formula, space group, system, theory, spread of the onset of absorption between polarisations with spin-orbit coupling [eV], absorption coefficient at 1550 nm with spin-orbit coupling [per μm], electronic permittivity by independent particles with spin-orbit coupling, Abbe number with spin-orbit coupling
AgReO₄ (silver perrhenate), #88, "gap: HSE06, wavelength: 1550, thickness: 500", "r²SCAN with spin-orbit coupling, by independent particles and with the shift to HSE06's gap", 0.05, 0.00, 4.73, 18.5